First-principles data

When AgCu2Hf3 (space group No. 123) is calculated with r2SCAN, the electronic DOS in a window of about ±0.2 eV centered on the Fermi energy is 1.261 states/eV per atom, the direction-averaged ωp is 3.580 eV, the in-plane Drude plasma frequency is 3.998 eV, the intraband plasma energy for polarisation parallel to the c axis is 2.546 eV, the product of resistivity and electron mean free path, averaged over directions is 11.41 10⁻¹⁶ Ω m² and the (ρλ)_ab is 9.127 10⁻¹⁶ Ω m².
When Al4Pt (space group No. 166) is calculated with PBEsol, the electronic DOS in a window of about ±0.2 eV centered on the Fermi energy is 0.390 states/eV per atom, the direction-averaged ωp is 7.768 eV, the in-plane Drude plasma frequency is 7.583 eV, the intraband plasma energy for polarisation parallel to the c axis is 8.126 eV, the product of resistivity and electron mean free path, averaged over directions is 8.657 10⁻¹⁶ Ω m² and the (ρλ)_ab is 9.326 10⁻¹⁶ Ω m².